MnCoCaGe2 in I-4m2, ε_biax = +1.5% in the (001) plane by PET-OMat-S (machine-learned potential) → minimum optical phonon frequency ω_min at the Γ point (imaginary modes negative) 102.9 cm-1
AlIn2GaO6 in P-6m2 by HSE06+BSE → index of refraction n at a wavelength of 589 nm accounting for electron-hole attraction 2.038
ZnCd2Mg2Te5 in I-4m2 by PET-MAD-S 1.6 (machine-learned potential) → minimum optical phonon frequency ω_min at the Γ point (imaginary modes negative) 31.20 cm-1, κ_l,avg (300 K) 5.022 W/mK, phonon thermal conductivity κ_ph in the plane normal to c at 300 K 5.843 W/mK, average lattice thermal conductivity of the isotopically pure crystal at 300 K 5.146 W/mK
GaIn2AsPSb in P1 by hybrid DFT (HSE06) → formation energy referenced to the Cm phases of In2GaAs2Sb and In2GaP2Sb -4.410 meV per atom